First-principles data

At the HISS level, an O dangling bond (one Hf back-bond) near the a-HfO₂/1L-MoS₂ interface (1.4 Å into the amorphous HfO2 from interface 1, total charge 0, reaction: O-H + H′2 → O-H′ + HH′) (remark: one path at one site in one model; not checked against measurements) shows a reaction energy (negative = exothermic) of 0.00 eV.

According to HSE06, a regular O atom near the interface of SiO2 on 4H-SiC(1-100) (2.0 Å into the amorphous SiO2 from interface 1, total charge +1, reaction: among the atoms of H in a bond of the channel, a step that breaks C-H and forms O-H) (remark: one path at one site in one model; the products have a lower arrangement; not checked against measurements) has a reaction energy (negative = exothermic) of 0.20 eV.

According to RPBE, dangling bond on a germanium atom with two Ge and one O nearest neighbors, in the vicinity of the HfO₂/Ge(001) interface (0.4 Å into the Ge from interface 2, the lower (001) face of Ge against HfO2, total charge 0, reaction: among the atoms of Ge-H + HF, a step that breaks Ge-H, O-Hf, Hf-O, O-H and Hf-F and forms Ge-F, Hf-O and H-H) (remark: one path at one site in one model; an end point may not be fully relaxed; may include a change elsewhere in the stack; the path dips below its start; not checked against measurements) has a reaction energy (negative = exothermic) of 0.94 eV.

At the r²SCAN level, a regular O atom near the interface of Al2O3 on As-terminated In0.5Ga0.5As(001) (1.5 Å into the amorphous Al2O3 from interface 1, the upper As-terminated (001) face of In0.5Ga0.5As against Al2O3, total charge +1, reaction: H in a bond of the channel → H on the interface's O) (remark: one path at one site in one model; an end point may not be fully relaxed; the path dips below its start; the reactants have a lower arrangement; not checked against measurements) shows a reaction energy (negative = exothermic) of -0.44 eV.

At the HSE06 level, an O vacancy near the SiO₂/GaN interface, polar faces of GaN (1.1 Å into the amorphous SiO2 from interface 2, the N face, (000-1), of GaN against SiO2, total charge 0, reaction: Si-Si + HF → Si-F + H-Si) (remark: one path at one site in one model; not checked against measurements) shows a reaction energy (negative = exothermic) of 0.15 eV.

At the r²SCAN level, a Ge dangling bond (backed by two Si and one Ge) near the interface of SiO2 on relaxed Si0.5Ge0.5(001) (1.4 Å into the Si0.5Ge0.5 from interface 1, total charge 0, reaction: Ge-Cl + H2O → Ge-OH + HCl) (remark: one path at one site in one model; an end point may not be fully relaxed; not checked against measurements) shows a reaction energy (negative = exothermic) of 0.77 eV.

At the HSE06 level, a regular Al–O bond near the Al₂O₃/Si(001) interface (1.8 Å into the amorphous Al2O3 from interface 1, the upper (001) face of Si against Al2O3, total charge 0, reaction: Al-O + H2O → Al-OH + H-O) (remark: one path at one site in one model; an end point may not be fully relaxed; the path dips below its start; not checked against measurements) shows a reaction energy (negative = exothermic) of -0.48 eV.

According to HSE06, a Si dangling bond (backed by three Si, a centre of the Pb family) near the interface of SiO2 on Si0.75Ge0.25(110) strained to Si (0.7 Å into the Si0.75Ge0.25 from interface 2, total charge -1, reaction: Si-H + H in a bond of the channel → bare Si + H2) (remark: one path at one site in one model; the bonds that change differ from those named; this method missed its lab check) has a reaction energy (negative = exothermic) of -0.14 eV.

At the r2SCAN+rVV10 level, SiO₂/Ge(001) interface with a nearby oxygen vacancy (0.5 Å into the amorphous SiO2 from interface 1, total charge 0, reaction: Si-Ge + H2O → Si-OH + H-Ge) (remark: one path at one site in one model; may include a change elsewhere in the stack; not checked against measurements) shows a reaction energy (negative = exothermic) of -0.27 eV.

At the HSE06 level, an O vacancy in the near-interface region of crystalline monoclinic HfO₂(001) on amorphous SiO₂ (2.2 Å into the amorphous SiO2 from interface 1, total charge 0, reaction: among the atoms of Si-Si + HCl, a step that breaks Si-Si and Cl-H and forms Hf-Cl, Hf-O, Si-Cl, Si-O and Si-H) (remark: one path at one site in one model; not checked against measurements) shows a reaction energy (negative = exothermic) of -2.16 eV.

At the r2SCAN+rVV10 level, a Si dangling bond (backed by two Si and one O) near the interface of HfSiO4 on Si(001) (0.6 Å into the Si from interface 2, the lower (001) face of Si against HfSiO4, total charge 0, reaction: Si• + HCl → Si-Cl + H) (remark: one path at one site in one model; the released atom ends up bonded, not free; an end point may not be fully relaxed; the path dips below its end; not checked against measurements) shows a reaction energy (negative = exothermic) of -0.27 eV.

At the HSE06 level, a regular Al-O bond near the interface of amorphous Al2O3 on amorphous SiO2 (0.6 Å into the amorphous Al2O3 from interface 1, total charge 0, reaction: among the atoms of Al-O + HF, a step that breaks Al-O, Al-O, Al-F and O-H and forms Al-F, Al-F, O-H and O-H) (remark: one path at one site in one model; not checked against measurements) shows a reaction energy (negative = exothermic) of 0.30 eV.

At the HISS level, a single O vacancy in the near-interface region of an amorphous SiO₂/(2̄01)-oriented β-Ga₂O₃ structure (1.5 Å into the amorphous SiO2 from interface 1, total charge +1, reaction: among the atoms of Si-H-Si, a step that breaks Ga-O, O-Si and Si-H and forms Ga-O, Ga-O and O-H) (remark: one path at one site in one model; may include a change elsewhere in the stack; not checked against measurements) shows a reaction energy (negative = exothermic) of 1.66 eV.